Computed values

DFT (r2SCAN) predicts that tetragonal intermetallic La2Rh2Ag (space group P4/mbm, no. 127) has a mean Bader charge on lanthanum atoms of 1.38 e, a mean Bader charge on rhodium atoms of -1.11 e and a mean Bader charge on silver atoms of -0.55 e. DFT (r2SCAN) gives triclinic intermetallic Cu4Au3Ga4 (space group P1, no. 1) a mean Bader charge on copper atoms of 0.13 e, a mean Bader charge on gold atoms of -0.66 e and a mean Bader charge on gallium atoms of 0.36 e. DFT (r2SCAN) predicts that BaSrPd2Ga2 (space group P-3m1) has a mean Bader charge on barium atoms of 1.22 e, a mean Bader charge on strontium atoms of 1.38 e, a mean Bader charge on palladium atoms of -1.14 e and a mean Bader charge on gallium atoms of -0.16 e. DFT (r2SCAN) predicts that Cs2Pd(NO3)4 (space group P21/c) has a mean Bader charge on cesium atoms of 0.94 e, a mean Bader charge on palladium atoms of 1.02 e, a mean Bader charge on nitrogen atoms of 0.89 e and a mean Bader charge on oxygen atoms of -0.54 e. DFT (r2SCAN) gives monoclinic Sr2SiO4 (space group P21/m, no. 11) a mean Bader charge on strontium atoms of 1.63 e, a mean Bader charge on silicon atoms of 3.28 e and a mean Bader charge on oxygen atoms of -1.63 e. DFT (r2SCAN) gives Ta2RuPt (space group I4/mmm) a mean Bader charge on tantalum atoms of 1.16 e, a mean Bader charge on ruthenium atoms of -0.84 e and a mean Bader charge on platinum atoms of -1.48 e. DFT (r2SCAN) gives monoclinic tungsten molybdenum carbide WMoC (space group P21/c, no. 14) a mean Bader charge on tungsten atoms of 0.86 e, a mean Bader charge on molybdenum atoms of 0.81 e and a mean Bader charge on carbon atoms of -1.67 e. DFT (r2SCAN) predicts that tetragonal lanthanum nickel copper antimonide La2Ni3CuSb4 (space group P-4m2, no. 115) has a mean Bader charge on lanthanum atoms of 1.54 e, a mean Bader charge on nickel atoms of -0.41 e, a mean Bader charge on copper atoms of -0.16 e and a mean Bader charge on antimony atoms of -0.42 e.